SnSc2Se4 [R-3m, rhombohedral] by OFR2 -> mean electron mass 1.09 m_e
MgZn5Se6 [R32, rhombohedral] by PBEsol -> mean electron mass 0.11 m_e